Simulation summary

Compound  Case  Method  Remark  Adsorption energy (negative if bound) [eV]
AlCl3 adsorbed on α-quartz SiO2(10-10) with 7.6 vicinal silanols per nm²  coverage 0.76 × 10¹⁴ cm⁻², molecular state  HSE06-D3//r²SCAN+rVV10  the same calculation in r2SCAN+rVV10 missed its lab check; counts from the monomer, though the vapour can be largely dimers  -1.82